DFT results

Formula; Space group; Case; Method; Remark; Formation energy [eV]
BaSr2ZnF8; P2/m, No. 10; Va_F× center (3-fold site), 36-atom cell, from the pure elements; r2SCAN+rVV10; doubtful: it includes the strain energy of another functional's geometry; 5.9
Cd2Hg2S3Te; Pm; neutral Hg-on-Te antisite, 32-atom cell, from the pure elements; AM05; doubtful: it includes the strain energy of another functional's geometry; 1.3
NiB; C2/c, No. 15; B_Ni× center, 32-atom cell, B-rich; HSE06; doubtful: it includes the strain energy of another functional's geometry; 1.4
BaMgO2; P3_121, No. 152; Va_O× center, 36-atom cell, from the pure elements; mBEEF; doubtful: it includes the strain energy of another functional's geometry; 6.5
Y2MnSi2; C2/m, No. 12; Va_Si× center (next to 3 Mn, 1 Si and 5 Y), 30-atom cell, from the pure elements; r2SCAN; -; 3.1
TaTi2SnS8; C2/m, No. 12; Va_S× center (site 3 of 4), 24-atom cell, from the pure elements; TM; doubtful: it includes the strain energy of another functional's geometry; 1.9
Co2Al3Si; Fd-3m, No. 227; Al_Si× center, 24-atom cell, from the pure elements; mBEEF; doubtful: it includes the strain energy of another functional's geometry; -0.1
Ta4CoAl; P4/mcc, No. 124; Va_Ta× center, 24-atom cell, from the pure elements; r2SCAN; -; 3.7
Ti3GaN2; P6_3/mmc, No. 194; Va_Ga× center, 48-atom cell, from the pure elements; r2SCAN; -; 2.9
Sr2Zn3Ga5; P-4m2, No. 115; Va_Zn× center (4-fold site), 30-atom cell, from the pure elements; r2SCAN+D3(BJ)-ATM; -; 1.0
Y2NiAl8; P4/mmm; neutral Al vacancy (site 3 of 3), 33-atom cell, from the pure elements; optB88-vdW; doubtful: it includes the strain energy of another functional's geometry; 1.4
CoPd7; Fm-3m, No. 225; Va_Pd× center (next to 12 Pd), 32-atom cell, Pd-rich; r2SCAN; doubtful; 1.6